r²SCAN predicts that an O atom (bonded to 3 In and 1 Zn; 3.88 Å from the defect) at an O vacancy (charge +2; the missing O was bonded to 4 In and 1 Zn; nearest metals Zn at 2.2 Å, In at 2.5 Å, In at 2.6 Å, In at 2.7 Å and In at 2.8 Å) in amorphous In-Zn-O with In:Zn = 5:1 (remark: such values missed their lab check; a learned potential made the glass) has a ¹⁷O quadrupole coupling constant (C_Q) of -1.82 MHz and an asymmetry parameter of the nuclear quadrupole interaction of 0.51.
transition-state theory on rev-vdW-DF2//r2SCAN+rVV10 predicts that the reaction NH3(g) → NH2* + H* (dissociative adsorption; NH2 goes to the Si atom and H to the Ge atom) at the two atoms of one dimer (bare Si and bare Ge) on Si(001)-(2×1) with all other surface sites capped by H (lateral cell area of 2.36 nm²) (remark: r2SCAN+rVV10 missed its lab check on barriers) has a log10 of the rate coefficient in s⁻¹ for crossing the barrier out of the adsorbed state at 1000 °C of 9.6.